Relaxed structures from a DFT study of N on O's site near the interface of amorphous Al2O3 on amorphous In3GaZn2O8

They can include metastable forms and reference structures, such as a clean host or a free molecule. Learned potentials proposed many of the starting structures, and made any amorphous part.

A periodic cell (Al104Ga20In60NO315Zn40, charge +3, net moment 2 μB), relaxed in HSE06:
540
Lattice="11 11 0 -11 11 0 0 0 26.1985" pbc="T T T"
O 0.317 10.037 0.208
O 0.312 21.089 0.22
O -3.466 9.467 0.261
O 7.549 9.476 0.28
In -2.733 14.511 0.396
In -2.766 3.484 0.486
O -5.454 7.193 0.633
O 5.56 7.209 0.632
In 2.598 3.798 0.67
Zn -7.435 11.377 0.749
In 2.612 14.761 0.668
Zn -4.101 11.225 0.793
Zn 6.866 11.211 0.813
Zn 3.587 11.367 0.769
O -1.716 16.15 1.009
Ga -5.227 16.325 1.034
O -1.753 5.127 1.122
Ga -5.233 5.322 1.065
In 3.49 7.496 1.079
O 1.323 7.693 1.147
In -1.621 9.073 1.081
In 3.471 18.484 1.091
O 1.324 18.735 1.117
In -1.603 20.121 1.119
O -5 14.198 1.151
O 6.027 14.176 1.178
O 3.9 5.253 1.415
In 0.107 5.999 1.43
O 3.903 16.225 1.443
In 0.133 17.021 1.383
Zn 0.073 2.443 1.629
Zn 0.091 13.412 1.6
O -7.722 9.709 1.733
O 3.292 9.689 1.749
O -1.782 13.239 1.704
O -1.787 2.284 1.846
Zn -9.657 9.725 1.933
Zn 1.352 9.699 1.945
O 3.355 13.036 1.937
O -7.694 13.067 1.932
O 1.072 4.014 2.296
O 1.098 14.957 2.255
O -1.521 7.484 2.436
O -1.468 18.475 2.384
O -5.137 11.145 2.455
O 5.899 11.136 2.495
O -2.108 10.48 2.6
O -10.134 11.84 2.628
O 0.914 11.783 2.573
O 8.929 10.49 2.713
O -4.424 16.684 2.74
Zn -2.477 16.71 2.705
O -4.441 5.659 2.806
Zn -2.492 5.715 2.812
In 5.417 13.132 2.85
In -5.643 13.158 2.792
O -7.02 7.303 3.142
O 3.948 7.307 3.136
Zn 4.188 5.267 3.406
Zn 4.183 16.137 3.423
In -6.675 9.488 3.534
Ga -0.625 11.088 3.484
Ga 2.409 12.511 3.479
Ga -8.644 12.571 3.491
Zn -2.081 13.708 3.527
In 4.353 9.49 3.557
Ga 10.398 11.102 3.625
O 0.675 17.495 3.574
O 0.313 20.44 3.618
Zn -2.001 2.67 3.708
O 0.57 6.505 3.698
O 0.284 9.433 3.653
O -3.821 12.985 3.936
O 7.247 12.955 4.019
O -1.484 15.487 3.996
Ga -0.791 7.761 4.141
In -3.702 10.716 4.145
Ga -0.698 18.713 4.086
O -1.432 4.48 4.195
O -4.823 8.954 4.206
O 6.213 8.976 4.233
O -6.257 14.581 4.222
Zn 2.345 7.16 4.268
In 7.369 10.719 4.266
O -7.456 11.384 4.288
O 3.612 11.364 4.329
O 4.785 14.493 4.268
In 0.739 15.443 4.282
Zn 2.415 18.107 4.314
In 0.72 4.452 4.373
In 6.549 6.944 4.542
In -4.575 6.927 4.58
O -0.953 12.454 4.616
O -0.832 1.454 4.839
O 2.649 5.323 4.829
O 2.762 16.275 4.849
O 1.824 2.624 4.929
O 1.828 13.569 4.871
O -2.468 7.101 5.03
O -2.361 18.175 4.975
O -7.925 8.723 5.248
O 3.004 8.721 5.235
Zn 1.311 20.471 5.304
Zn 1.231 9.477 5.395
O -2.188 10.157 5.625
In -4.599 13.904 5.619
O -4.033 15.995 5.62
O -4.105 4.886 5.777
O 8.913 10.206 5.77
In 6.474 13.774 5.754
O -0.016 19.058 5.848
O -0.184 8.128 5.925
Zn -6.623 11.533 6.016
O -4.622 11.494 5.993
In -1.941 15.928 6.033
In 3.357 3.946 6.095
In -2.045 5.032 6.144
Zn 4.415 11.47 6.101
O 6.45 11.513 6.095
In 3.236 14.8 6.144
O 5.249 6.938 6.179
O 0.206 15.804 6.261
O -5.675 7.017 6.364
In -1.808 12.037 6.492
Zn 1.203 12.611 6.514
Zn 1.361 1.614 6.606
O -6.379 13.395 6.637
O 0.136 4.785 6.693
O -9.943 10.689 6.733
O 4.626 13.358 6.675
In 9.492 11.934 6.807
O -2.82 13.948 6.76
In -2.01 19.35 6.841
O -2.603 2.875 6.892
In -2.187 8.458 6.873
O 1.24 10.678 6.851
Zn 0.459 17.535 7.013
Zn 0.372 6.68 7.113
In 4.006 8.248 7.087
In -6.996 8.338 7.166
Zn -4.98 16.532 7.247
Zn -5.139 5.441 7.336
O -0.353 12.98 7.527
O 4.452 10.247 7.64
O -6.728 10.409 7.645
O -1.577 17.332 7.585
O 2.238 3.053 7.674
O -1.683 6.511 7.667
O 2.202 13.821 7.733
O 1.831 7.806 7.849
O 1.922 18.75 7.812
O 4.275 4.825 7.948
O 7.267 8.732 7.95
In -4.592 10.83 8.023
O 0.007 1.742 8.123
In 6.63 10.768 8.083
O 4.22 15.709 8.124
Ga 0.955 20.397 8.058
O -3.825 8.839 8.152
Ga 1.01 9.527 8.22
O -2.648 11.582 8.383
In 0.438 3.752 8.614
O -0.715 19.87 8.578
O 8.554 11.57 8.719
In 4.06 13.521 8.725
In -6.882 13.701 8.695
O -0.754 9.242 8.814
In -3.159 13.81 8.862
In 7.86 13.792 8.943
O -4.105 15.869 8.88
O -4.13 4.778 8.961
O 6.052 12.715 8.999
O -5.012 12.806 8.998
In 0.455 14.006 9.095
O 4.521 7.925 9.173
Zn -2.265 16.568 9.227
Zn -2.47 5.749 9.262
O -6.697 8.202 9.339
O -9.324 10.05 9.601
O -1.44 4.052 9.703
Zn -9.906 11.944 9.667
O -1.485 14.822 9.718
Zn 2.383 18.344 9.685
Zn 2.291 7.606 9.785
O 1.944 9.647 9.816
In 4.11 10.064 9.838
In 4.865 5.471 9.889
In 6.738 8.133 9.855
In -7.27 10.316 9.906
O 3.424 12.009 9.981
O -8.01 12.425 10.024
In -4.513 8.342 10.08
In -1.548 11.117 10.067
In 4.891 16.179 10.075
O 6.219 10.134 10.204
O -5.134 10.386 10.193
O 0.058 12.294 10.313
Ga -0.767 19.045 10.251
O -2.522 7.308 10.44
Ga -0.866 8.14 10.352
O 1.844 14.8 10.4
O -2.389 18.131 10.391
O 1.334 3.941 10.539
O 0.496 6.97 10.567
O -6.589 14.595 10.596
O 0.656 17.954 10.594
Zn 1.699 11.437 10.691
In 9.112 11.25 10.784
O -2.873 12.637 10.843
O 4.615 14.265 10.763
Zn -4.805 12.314 10.898
O 3.21 6.453 11.021
Zn 5.965 12.777 11.004
O 8.001 13.036 11.026
O 3.259 17.256 11.026
O -0.118 1.402 11.142
O 6.089 6.572 11.149
O -4.963 6.506 11.165
Ga 2.825 3.035 11.348
O -1.158 20.428 11.406
O -1.147 9.584 11.522
Ga 2.973 13.878 11.62
In -1.485 3.302 11.72
In 1.454 5.62 11.89
In -1.733 13.962 11.893
In 1.397 16.358 11.864
O -7.391 9.627 11.995
O 3.749 9.569 12.007
Zn -3.128 6.444 12.151
In -6.585 7.522 12.209
Zn -3.008 17.454 12.19
In 4.572 7.56 12.255
O 2.168 12.382 12.341
O -4.834 8.648 12.524
O -0.091 14.94 12.462
O -5.512 12.247 12.639
O -2.939 15.574 12.635
O 5.42 12.24 12.742
N -8.633 12.58 12.713
O 2.717 4.249 12.83
O -2.693 4.667 12.776
O 6.24 8.614 12.815
Zn -5.638 10.377 12.862
Zn 5.523 10.369 12.886
O 2.899 15.194 12.888
Ga 0.298 1.132 13.018
O 9.594 11.292 13.146
Ga -1.125 9.046 13.296
O -0.953 12.383 13.318
Ga -1.16 20.248 13.336
O -0.277 2.896 13.428
O -2.386 7.68 13.48
O -2.288 18.714 13.496
O 0.569 8.333 13.635
In -8.688 9.412 13.572
In 2.426 9.395 13.604
Ga 0.869 12.456 13.607
O 0.323 5.626 13.701
O -7.965 12.604 13.727
O 0.495 19.434 13.763
O 3.384 7.436 13.889
O 0.804 16.72 13.975
O 3.414 18.583 13.953
Zn 4.008 4.601 14.09
Ga -5.06 13.066 14.183
O -5.257 14.902 14.157
O 5.783 14.889 14.199
Al -0.039 15.22 14.191
Ga 5.982 13.037 14.266
Al -3.403 15.215 14.295
Al -3.392 4.225 14.383
O -9.937 11.016 14.355
Zn 3.932 15.47 14.373
In -4.003 8.45 14.501
O 1.327 10.912 14.521
O -3.259 13.413 14.482
O 7.794 13.402 14.523
Al -0.189 4.198 14.593
In 7.177 8.533 14.673
O -4.715 10.37 14.677
Al 0.606 6.991 14.791
O 6.398 10.499 14.753
O 0.929 13.875 14.774
O -1.616 9.921 14.862
Al 0.629 18.116 14.943
O 9.293 9.786 15.1
O -1.551 15.476 15.104
In 9.026 11.871 15.203
In -1.823 12.078 15.231
O -1.728 4.467 15.434
O -3.796 5.748 15.385
O -3.722 16.659 15.386
O -8.115 9.424 15.624
Al 3.603 7.569 15.747
O 3.026 9.312 15.65
O 4.061 5.67 15.796
Al -7.456 7.666 15.809
O 1.9 6.741 15.916
O -0.795 7.211 15.855
O 5.572 7.623 15.929
O -5.429 7.699 15.92
O -5.693 12.552 15.898
O 3.994 16.788 15.86
Al -9.415 10.539 16.036
O 5.247 12.589 15.963
Al -2.07 16.95 16.041
O -0.823 18.194 15.969
O 0.821 4.225 16.053
Al -2.251 6.223 16.214
Al 1.814 10.489 16.228
O 1.87 17.888 16.153
O 3.024 3.371 16.349
Al -1.234 8.919 16.293
Al -4.85 11.032 16.28
O 2.982 14.533 16.293
Al 5.753 5.797 16.385
Al -5.321 5.866 16.397
Al 6.089 11.054 16.369
O -0.607 2.16 16.476
Al 2.425 5.094 16.469
Al 1.219 13.632 16.544
Al -1.291 19.844 16.522
O -2.883 8.166 16.627
Al 1.299 2.6 16.713
O 8.024 8.292 16.741
O -0.622 13.042 16.715
Al 2.325 16.203 16.666
O -3.164 11.324 16.791
O -9.04 12.016 16.844
O 2.054 12.11 16.848
O 0.267 9.699 16.907
O 7.771 11.378 16.871
O 0.266 20.694 16.934
Al -6.436 13.783 16.961
Al 4.476 13.855 16.983
O 0.613 15.323 17.029
Al -1.534 3.554 17.195
O -5.292 15.126 17.225
O 5.641 15.198 17.226
O -5.508 9.822 17.377
O 5.424 9.785 17.396
Al -1.246 14.57 17.387
Al -4.5 8.249 17.482
Al 6.439 8.197 17.509
O -2.153 16.138 17.604
O -2.223 5.213 17.711
O 3.73 7.683 17.779
O -7.207 7.772 17.813
O -2.986 13.855 17.818
O 7.892 13.891 17.819
O -4.496 6.408 17.989
O -4.477 17.346 17.987
Al -3.778 15.415 18.141
Al -3.886 4.482 18.178
O 2.279 5.275 18.244
O 2.545 10.221 18.174
Al 4.006 9.325 18.322
O -8.38 10.245 18.33
Al -3.103 12.2 18.337
Al -6.907 9.397 18.358
Al 7.813 12.235 18.387
O -6.828 12.934 18.442
O 2.507 16.326 18.419
O 4.153 13.02 18.475
O 1.387 2.649 18.599
Al 0.789 9.619 18.644
Al 0.872 20.64 18.647
Al -8.48 12.047 18.714
Al 2.495 12.102 18.697
O 1.398 13.572 18.744
Al 2.587 6.899 18.864
Al 2.67 17.978 18.933
O -0.801 3.525 18.967
O 1.249 7.982 19.113
Al 1.073 15.384 19.062
O 1.282 19.005 19.148
Al 1.071 4.382 19.239
O -4.216 8.561 19.229
O -4.556 11.609 19.166
O 6.377 11.6 19.167
O -0.816 14.5 19.18
O -0.878 20.129 19.204
O 6.71 8.503 19.256
O -0.897 9.114 19.253
O 9.276 11.924 19.337
Al -0.177 1.88 19.448
O -1.691 11.89 19.359
O -0.004 5.759 19.471
O 0.773 11.21 19.529
O -10.23 11.284 19.468
Al -0.137 12.858 19.518
O 0.013 16.77 19.454
Al -3.861 6.843 19.722
Al -3.842 17.785 19.695
Al -1.658 5.064 19.839
O -3.603 4.749 19.907
Al -0.405 7.464 19.901
O -3.545 15.747 19.888
Al -1.6 16.058 19.925
Al -0.377 18.46 19.889
O -2.14 6.831 19.993
Al -5.961 12.55 19.985
Al 4.998 12.553 19.998
O -2.121 17.831 19.989
O 4.439 9.345 20.114
O -6.489 9.381 20.145
Al 9.426 10.37 20.22
Al -4.657 10.015 20.298
Al 6.297 9.981 20.279
Al -1.557 10.371 20.263
O 3.372 6.719 20.438
O -7.729 11.939 20.449
O 3.272 11.878 20.406
O 3.396 17.806 20.531
O 1.853 4.282 20.885
O -5.123 6.421 20.904
O 5.876 6.394 20.882
O 1.824 15.313 20.873
O 7.915 10.212 21.016
O 5.848 13.839 20.994
O -5.14 13.853 20.977
O -3.063 10.233 21.067
O 0.433 1.978 21.154
Al 4.76 7.768 21.231
Al -6.222 7.802 21.303
O 0.437 12.907 21.25
Al -4.902 15.65 21.34
Al 0.938 11.192 21.438
Al -10.064 11.25 21.412
O -5.482 11.39 21.38
O 5.494 11.369 21.379
Al 6.068 15.654 21.359
O -1.238 4.639 21.543
O -8.98 9.845 21.498
O 2.038 9.804 21.549
Al -7.26 10.501 21.48
Al 3.743 10.486 21.472
Al 2.918 5.52 21.638
O 0.072 7.46 21.607
O -1.21 15.672 21.616
Al 2.896 16.52 21.626
O 0.079 18.485 21.61
O -0.611 10.417 21.721
O 10.378 10.474 21.674
O 6.087 8.817 21.926
O -4.867 8.816 21.959
Al 1.332 3.097 22.106
Al 1.346 14.113 22.074
O 4.324 4.612 22.227
O 4.304 15.596 22.234
Al -4.53 12.699 22.316
Al 6.468 12.677 22.322
Al 1.629 8.148 22.383
Al 1.639 19.193 22.362
Al 0.01 5.771 22.46
O 3.563 8.171 22.55
Al 0.051 16.791 22.498
O -7.429 8.31 22.574
Al 7.484 9.595 22.618
O 1.788 6.28 22.744
Al -3.489 9.605 22.657
O -2.871 13.315 22.692
O 8.128 13.316 22.693
O -3.858 15.87 22.843
O 1.823 17.342 22.759
O -3.88 4.864 22.853
Al -2.22 4.143 22.959
O 2.719 13.419 23.025
O -8.274 13.482 23.041
Al -2.212 15.123 22.971
O 0.525 4.043 23.299
O -7.071 10.942 23.285
O 3.919 10.888 23.289
O -10.014 11.511 23.343
O 0.601 15.07 23.309
O 8.922 8.933 23.421
Al -0.585 10.014 23.419
O 0.974 11.401 23.425
Al -0.614 21.032 23.369
O -2.068 8.925 23.469
O -4.03 11.108 23.548
O 6.955 11.091 23.521
Al -6.879 14.444 23.543
Al 4.103 14.399 23.532
O -1.288 5.897 23.693
O -5.452 13.407 23.7
O 5.544 13.379 23.705
O -1.23 16.922 23.75
O 0.7 19.878 23.838
O 0.683 8.788 23.856
Al -8.394 11.899 23.856
Al 2.601 11.85 23.874
O -6.042 6.466 24.106
O 4.954 6.415 24.153
Al -6.911 7.932 24.203
Al 4.101 7.893 24.197
Al -4.479 16.779 24.25
Al -4.502 5.772 24.261
Al -5.638 10.823 24.334
Al 5.362 10.805 24.328
Al -2.465 12.545 24.259
Al 8.553 12.588 24.27
Al -1.807 7.394 24.396
Al -1.796 18.422 24.393
O 9.809 11.346 24.52
O -1.709 3.386 24.612
O -1.205 11.328 24.558
O -1.673 14.369 24.59
O -3.495 7.131 24.842
O -5.663 9.121 24.809
O 5.344 9.098 24.794
O -3.489 18.153 24.82
Al 0.033 3.818 24.96
Al 0.072 14.829 24.951
Al 0.479 0.602 25.345
O 2.772 8.047 25.334
O -7.003 14.405 25.326
O 4.001 14.386 25.32
O 2.769 19.076 25.337
Al 0.492 11.583 25.355
O -8.709 11.62 25.523
O -4.424 4.638 25.625
Al 0.967 8.388 25.618
O 2.312 11.596 25.551
O -3.563 12.797 25.646
Al -5.331 13.585 25.603
Al 5.676 13.58 25.609
O -4.392 15.646 25.608
Al 0.968 19.44 25.603
O 7.456 12.788 25.666
O -0.788 7.738 25.794
Al -4.502 8.228 25.812
Al 6.518 8.238 25.815
O 5.174 11.749 25.831
O -5.844 11.769 25.831
O 0.421 13.304 25.838
O -0.786 18.822 25.774
O 0.37 2.304 25.865
O 0.991 4.906 25.968
O 1.034 15.914 25.963
